Computed values

compound	space group	case	functional	remark	a-axis lattice thermal conductivity of a single 100 nm grain [W/m-K]	lattice contribution to the thermal conductivity along b within one grain of size 100 nm [W/m-K]	κ<sub>L</sub> ∥ c (within one 100 nm grain) [W/m-K]
Sc<sub>3</sub>AsTe<sub>3</sub>	P6<sub>3</sub>/m	600 K	r²SCAN+rVV10	metallic, and in good metals electrons carry most of the heat; the lattice part leaves out scattering by electrons, so may be too high	0.67	0.67	1.9